Simulation summary

We ran a mean-field microkinetic model on rev-vdW-DF2 (worse than guessing on published processes) on thermal ALD of Ir on Ir(211) from Ir(acac)3, then H2 (doses: 10 Pa for 2 s then 100 Pa for 10 s, with 5 s purges, acac: acetylacetonate) (remark: this model missed its lab check; every site acts as a step edge in the model; the model has no sink for the precursor's carbon, so any that stays limits growth; self-limited growth) and found that its net GPC (Ir, 300 °C) is 0.86 atoms/nm² and its net GPC (Ir, 400 °C) is 0.83 atoms/nm².